Simulation summary

Compound; Symmetry; Case; Functional; Remark; Result
rutile-structured TiO₂ with Ti-site Si substitution (1 in 8 f.u.); -; (001) film at +2% biaxial strain, space group C2, the ideal rutile cell's axes a ≤ b; PBEsol; not checked against measurements; "lattice parameter a 4.642 Å; unit-cell dimension b 4.642 Å; c 2.884 Å; V_cell/Z 31.06 Å3; maximum angular distortion of the unit cell from 90° 0.3 deg"
solid Sn(C6H11S)4 (C6H11S has SMILES [S-]C1CCCCC1); -; molecular crystal, space group P42/n, 2 formula units per primitive cell; r2SCAN+rVV10//rev-vdW-DF2; "the same calculation in rev-vdW-DF2 missed its lab check on differences between like compounds; melting and decomposition are ignored; a very soft mode may overstate the entropy and pressure"; "log10 of the vapor pressure in Pa at 25 °C -10.0; log10 of the vapor pressure in Pa at 175 °C 0.5; log10 of the vapor pressure in Pa at 225 °C 2.6; log10 of the vapor pressure in Pa at 275 °C 4.3; temperature giving 1 Torr saturation vapor pressure over the solid 485 K"
amorphous oxide with a metal composition of In:Ga:Zn = 3:1:2; -; "O atom (bonded to 3 In and 1 Zn; 2.65 Å from the defect) at an O vacancy (charge 0; the missing O was bonded to 2 In and 2 Zn; nearest metals Zn at 1.7 Å, In at 2.0 Å, Zn at 2.3 Å, In at 2.5 Å and In at 3.2 Å)"; r2SCAN; "such values missed their lab check; a learned potential made the glass; it may ionize in a larger cell"; "¹⁷O quadrupolar coupling constant C_Q -2.58 MHz; asymmetry parameter η of the electric field gradient tensor 0.21"
gas-phase reaction [Hf(NCO)4]2 → 2 Hf(NCO)4; -; -; a collision-limit estimate on PBE0-D3(BJ); not checked against measurements; "upper-limit estimate of log10(k_∞ / s⁻¹) at T = 200 °C 8.6; upper-limit estimate of log10(k_∞ / s⁻¹) at T = 300 °C 10.3; upper-limit estimate of log10(k_∞ / s⁻¹) at T = 400 °C 11.5"
gas-phase ligand exchange between Pt(CH₃)₂(CO)₂ and BH₃ to form PtH(CH₃)(CO)₂ and BH₂CH₃; -; -; transition-state theory with Eckart tunneling on PW6B95-D3(BJ)//ωB97X-D3(BJ); "not checked against measurements; overstated, as the saddle lies below the reactants"; "base-10 logarithm of the limiting high-pressure rate constant k_∞ in cm³ molecule⁻¹ s⁻¹ at 100 °C -14.5; base-10 logarithm of the limiting high-pressure rate constant k_∞ in cm³ molecule⁻¹ s⁻¹ at 200 °C -14.3; base-10 logarithm of the limiting high-pressure rate constant k_∞ in cm³ molecule⁻¹ s⁻¹ at 300 °C -14.1; base-10 logarithm of the limiting high-pressure rate constant k_∞ in cm³ molecule⁻¹ s⁻¹ at 400 °C -14.0"
near-interfacial H_i defect in an a-HfO₂/a-InGaZnO₄ stack; -; 5.8 Å into the amorphous InGaZnO4 from interface 2, bonded to 1 O at charge +1, bonded to 1 O at charge -1, Fermi level at the VBM of amorphous InGaZnO4, against H2 molecules; HSE06; "one site in one model; not checked against measurements"; E^f (q = +1) -3.45 eV
SiClF* -> SiF* + Cl* on δ-Ni₂Si(100) with Ni termination, in the b < a < c setting; -; -; harmonic transition-state theory on r2SCAN+rVV10//rev-vdW-DF2; the same calculation in rev-vdW-DF2 missed its lab check on barriers; "log10 k_fwd (s⁻¹) at 200 °C 10.2; log10 k_fwd (s⁻¹) at 300 °C 10.6; log10 k_fwd (s⁻¹) at 400 °C 10.9; log10 of the backward rate constant in site⁻¹ s⁻¹ at 300 °C and unit coverages 11.3"
gaseous ZrCp2Me2; -; name: bis(cyclopentadienyl)dimethylzirconium; B2GP-PLYP-D3(BJ)//ωB97X-D3(BJ); not checked against measurements; "IP_vert 8.43 eV; adiabatic ionization energy (AIE) 7.63 eV; AEA 0.13 eV; vertical photodetachment energy of the anion 0.33 eV"
amorphous InGaZnO4 (cooled at 3 K/ps); -; "O atom (bonded to 2 In, 1 Ga and 1 Zn; 2.87 Å from the defect) (the lower in coupling of 2 such) at an O vacancy holding one H (charge +1; as H on metal; the missing O was bonded to 2 In and 1 Ga; nearest metals Ga at 1.9 Å, In at 2.0 Å, In at 2.4 Å, Ga at 3.3 Å and Zn at 3.4 Å)"; r2SCAN; "such values missed their lab check; a learned potential made the glass; the sign means little, as η is near 1"; "¹⁷O quadrupolar coupling constant C_Q -2.52 MHz; asymmetry parameter η of the electric field gradient tensor 0.94"
reaction SnCl(NH₂)₂(g) → Sn(NH₂)₂(g) + Cl(g); -; -; B2GP-PLYP-D3(BJ)//ωB97X-D3(BJ); not checked against measurements; BDE(0 K) 1.98 eV
β-Si₃N₄(0001) slab capped with 6.0 NH₂/nm² and 6.0 NH/nm²; -; "etch step (*N)2SiF2 + MeOH(g) → (*N)SiF2(OCH3) + *NH (MeOH breaking the Si-N back bond; once the site has reacted with 1 HF; the site also has a dative bond to *NH2), 1.50 nm² cell"; HSE06-D3(BJ)//r2SCAN+rVV10; not checked against measurements; adsorption energy E_ads before reaction (negative = exothermic) -0.55 eV
Au; Fm-3m; free-standing 0.95 nm thick (111) film, 4 atomic layers; r2SCAN; -; N(E_F) 0.288 states/(eV atom)
product complex of the gas-phase silylation Cu(acac)2 + Si2H6 → Cu(SiH3)(acac) + SiH3OC(CH3)(CHC(CH3)(O)); -; "doublet; acac: acetylacetonate"; ωB97M-V//ωB97X-D3(BJ); not checked against measurements; ΔH(298 K) relative to separated reactants 11.8 kJ mol⁻¹
uncovered (0001) face of cobalt; -; "C atom (in C10H8Co; bonded to 2 C and Co, and to 2 Co of the surface; one of 2 alike) of reacted CoCp2 (split into C10H8Co (on Co) and 2 × H (on Co)), coverage 1.19 per nm²"; RPBE ΔSCF on r2SCAN+rVV10 geometries; "not checked against measurements; other products may be lower"; C 1s CLS relative to C coordinated to 4 H in an isolated CH₄ molecule, with the pre-adsorption surface work function added -1.85 eV
crystalline InGaZnO₄ (R3m) at a substitutional Ti doping level of 1.4×10²¹/cm³ (In-site fraction 11.1%); -; crystal with Ga and Zn in separate layers, periodic array of neutral dopants, at the undoped r2SCAN lattice, no spin-orbit coupling; TASK on r2SCAN geometries; "not checked against measurements; dopant states pin the Fermi level, so the carrier count is an estimate"; "VBM energy of the doped crystal relative to the pristine VBM, after alignment at the host cores 0.005 eV; Bloch spectral weight of the VB edge 99 %; atom-projected weight of Ti at the valence band edge E_V 0.0 %; E_v(minority spin) − E_v(majority spin) 0.000 eV; change in CBM energy due to doping, with the host atom cores as reference 0.098 eV; retained spectral weight at the conduction band minimum (CBM) 94 %"
an isolated pair of neutral Cl atoms; -; lowest electronic state found, head-on collision, by centre-of-mass energy; scalar-relativistic r2SCAN; not checked against measurements; "internuclear separation at closest approach for E = 1000 eV 0.4398 Å; internuclear separation at closest approach for E = 3000 eV 0.2783 Å"
gaseous [TaCl5]2; -; name: tantalum pentachloride dimer; binary-encounter-Bethe (BEB) theory on Hartree-Fock orbitals with an ωB97M-V threshold; "not checked against measurements; Hartree-Fock's electronic state may differ from DFT's"; "ionization rate constant K_iz for Maxwellian electrons at T_e = 2 eV 4.4e-16 m³/s; ionization rate constant K_iz for Maxwellian electrons at T_e = 3 eV 4.8e-15 m³/s; ionization rate constant K_iz for Maxwellian electrons at T_e = 5 eV 3.9e-14 m³/s; ionization rate constant K_iz for Maxwellian electrons at T_e = 10 eV 2.3e-13 m³/s"
uncovered (110) face of molybdenum; -; "C atom (bonded to H, N and 2 C; one of 2 alike) of intact adsorbed SiH3(NiPr2), coverage 0.89 per nm²"; RPBE ΔSCF on r2SCAN+rVV10 geometries; "not checked against measurements; at best metastable, as a reacted form is lower"; core-level C 1s binding-energy shift (relative to C bonded to H, N and 2 C in gaseous SiH3(NiPr2), after adding the adsorbate-free surface's work function) -1.12 eV
the aqueous cleavage of the Ge-Ge bond of GeH(GeH3)F-GeH3 (a cluster model of germanium) by OH⁻; -; 3 further explicit waters, etchant at 1 mol/L, associative path; ωB97M-V/SMD//B3LYP-D4; this method missed its lab check; "reactant-complex free energy at 25 °C, referenced to the free reactants 22.8 kJ mol⁻¹; G_rel of the 1st intermediate (adduct, T = 25 °C, referenced to separated reactants) -3.8 kJ mol⁻¹; relative Gibbs energy ΔG of INT2 (bond cleaved, incoming group bound to the central atom, 25 °C, separated reactants as zero) 54.3 kJ mol⁻¹; Gibbs energy ΔG of transition state 3 (hydrogen transfer step) with respect to infinitely separated reactants at 25 °C 82.2 kJ mol⁻¹; ΔG of the product complex vs. separated reactants (25 °C) -14.1 kJ mol⁻¹"
Si-C bond breaking in the Si(OH)₂F-CH₂SiH₃ model cluster for SiC or SiCO (etchant: HF, solvent: water); -; 3 further explicit waters, etchant at 1 mol/L, direct path with no adduct; DLPNO-CCSD(T)/CBS//B3LYP-D4 plus ωB97M-V/SMD solvation; this method missed its lab check; "reactant-complex free energy at 25 °C, referenced to the free reactants 22.9 kJ mol⁻¹; Gibbs energy of the transition state relative to the separated reactants (Si-F forms, Si-C breaks and 3 H transfers, 25 °C) 162.8 kJ/mol; ΔG of the product complex vs. separated reactants (25 °C) -76.3 kJ mol⁻¹"
Ir (iridium); Fm-3m, No. 225; in biaxial tension in (100), equal strains in the plane, free along its normal; r2SCAN; past the first instability in r2SCAN; dilatation (V − V_0)/V_0 at ε_biaxial = 14% 9.9 %
T-phase (P4mm) BaTiO₃ (001) layer between two grounded Ir (001) contacts; -; 17 cation planes thick, ending in BaO, fcc Ir strained to fit the film, abrupt single-domain model; r2SCAN+rVV10; not checked against measurements; "min. principal electrode strain for lattice matching to the film (tensile > 0) 3.1 %; principal strain ε_max of the electrode constrained to the film lattice (negative if compressive) 3.1 %"
isolated neutral B–Rh diatomic system; -; lowest electronic state found, relative to the separate atoms; scalar-relativistic PBE0; not checked against measurements; "interaction energy ΔE_int at 0.4 Å 884.6 eV; interaction energy ΔE_int at 0.45 Å 637.9 eV; interaction energy ΔE_int at 0.5 Å 471.8 eV; interaction energy ΔE_int at 0.6 Å 270.5 eV; interaction energy ΔE_int at 0.7 Å 157.8 eV; interaction energy ΔE_int at 0.8 Å 89.85 eV"
atomic N adsorbed on hydroxylated wurtzite ZnO(10-10), with 3.0 terminal OH, 3.0 bridging OH and 3.0 H2O per nm²; -; coverage 0.75 per nm², reacted: NO (with O from the surface, on Zn); r2SCAN+rVV10; "not checked against measurements; other products may be lower"; reactive adsorption energy relative to the gas-phase molecule (negative = exothermic) -1.14 eV